The (110) face of tetragonal Ti3CoPd2 intermetallic in P4/mmm (7.9 Å thick layer) was studied in DFT (PBEsol), where its density of states within about 0.2 eV of the Fermi level equals 1.452 states/eV per atom, its spin polarisation near the Fermi level equals 7.24 % and its largest spin moment on one atom equals 0.627 μB. The (11-20) face of trigonal AlCNSi in P3m1 (10.8 Å thick layer) was studied in WC (remark: doubtful: it includes the strain energy of another functional's geometry), where its surface energy equals 2.61 J/m2.